Computed values

Compound	Case	Theory	Remark	Result
bare TaN(100) in the cubic structure following oxygen adsorption, 10.4 × 10¹⁴ cm⁻² O added	reaction 1/2 O2(g) → O(surface), 0.77 nm^2 surface supercell	RPBE//r²SCAN+rVV10	not checked against measurements; a lower structure may exist; a rebuilt layer, which a real surface needn't reach; r2SCAN+rVV10's magnetism here may be an artefact; the slab may be too thin; the starting surface has a lower form	integral reaction energy at this coverage, averaged from zero coverage -3.97 eV; mean ΔE$_{rxn}$ from 7.8 nm⁻² up to this coverage -4.31 eV
Co(0001) slab, initially bare, with H surface coverage of 9.5 atoms per square nanometre	reaction H(g) → H(surface), 0.63 nm^2 surface supercell	r²SCAN+rVV10	this method missed its lab check	integral reaction energy at this coverage, averaged from zero coverage -2.95 eV
Ru(10$\bar{1}$0) slab, initially bare, with I surface coverage of 8.7 atoms per square nanometre	reaction I(g) → I(surface), 0.92 nm^2 surface supercell	RPBE//r²SCAN+rVV10	r2SCAN+rVV10 missed its lab check; its electronic state is in doubt; r2SCAN+rVV10's magnetism here may be an artefact	integral reaction energy at this coverage, averaged from zero coverage -2.21 eV
β-Si$_3$N$_4$(10$\bar{1}$0) after adsorption of 9.1 hydrogen atoms per nm² on the clean surface	reaction H(g) → H(surface), 1.32 nm^2 surface supercell	HSE06//r²SCAN+rVV10	not checked against measurements; a rebuilt layer, which a real surface needn't reach	integral reaction energy at this coverage, averaged from zero coverage -3.85 eV
initially bare α-MoO3(010), after replacing 5.4 O per nm² by S	reaction O(surface) + H2S(g) → S(surface) + H2O(g), 1.29 nm^2 surface supercell	RPA@PBEsol//r²SCAN+rVV10	not checked against measurements; the slab may be too thin	integral reaction energy at this coverage, averaged from zero coverage -0.22 eV
Ge(100)-(2×1):H,OH (one OH and one H per dimer, every OH on the same side of the row) after substituting F for 2.3 OH per nm²	reaction OH(surface) + HF(g) → F(surface) + H2O(g), 1.28 nm^2 surface supercell	rev-vdW-DF2//r²SCAN+rVV10	r2SCAN+rVV10 missed its lab check on metals	integral reaction energy at this coverage, averaged from zero coverage -0.26 eV; mean ΔE$_{rxn}$ from 1.6 nm⁻² up to this coverage -0.24 eV
rearranged form of amorphous Al2O3 with OH, after replacing 3.6 OH per nm² by Cl	reaction OH(surface) + HCl(g) → Cl(surface) + H2O(g), 1.11 nm² cell	rev-vdW-DF2//r²SCAN+rVV10	not checked against measurements; a rebuilt layer, which a real surface needn't reach; one patch of a glass that a learned potential made	integral reaction energy at this coverage, averaged from zero coverage -0.09 eV; mean ΔE$_{rxn}$ from 1.8 nm⁻² up to this coverage -0.10 eV
4H-SiC(000-1), with one H on each top C atom, after adsorbing 12.2 H per nm²	reaction H(g) → H(surface), 0.98 nm² cell	HSE06//r²SCAN+rVV10	r2SCAN+rVV10 missed its lab check on metals; a rebuilt layer, which a real surface needn't reach; on the hexagonally stacked one of this polytype's two terraces	integral reaction energy at this coverage, averaged from zero coverage -2.17 eV